First-principles data

Within r2SCAN+rVV10, CrMgO4 [Cmcm, no. 63] (partner: Au(111), face: (0 1 0)) is found to have a work of adhesion to Au(111) by r2SCAN+rVV10 of 0.44 J/m², a wetting ratio with Au(111) by r2SCAN+rVV10 of 0.18 and an energy of the interface with Au(111) by r2SCAN+rVV10 of 1.59 J/m².